Calculated properties

fcc Rh Σ3(111)[11̄0] symmetrical tilt grain boundary with P solute, solute coverage of one atom per 0.75 nm² by PBEsol (remark: only its sign in r2SCAN was checked against measurements) => solute-induced change in the work of separation per solute atom in the Rice-Wang model, lowest-energy site on either fracture surface (negative = embrittling) -1.62 eV